crystal & symmetry & method & remark & energy relative to the Pmm2 order [meV/atom] \\
\hline
InAl3As4 & Fmm2 & vdW-DF3-opt2 & doubtful: it includes the strain energy of another functional's geometry & -3.640 \\